Q: What does r²SCAN give for the (031) facet of LuScMg4Rh4 (space group Amm2)?
A: The surface energy is 1.30 J/m2.

Task: estimate the r²SCAN result for Ti2Ta2C2Sb (space group P63/mmc).
Answer: bulk modulus 196 GPa

Task: estimate the DD-r2SCANH with spin-orbit coupling result for Sr3PbSe4 (space group Pm-3m).
Answer: calculated band gap 0.96 eV

Task: estimate the r²SCAN result for Pb2YSbO6 (space group P21/c).
Answer: formation energy -2.06 eV/atom